Q: What does SevenNet-0 (machine-learned potential) give for NbPd intermetallic (P4/mmm, #123)?
A: The mean atomic volume is 16.6 Å^3/atom.

Task: estimate the DFT (PBEsol) result for Ti2SiN (R3m).
Answer: mean atomic volume 12.0 Å^3/atom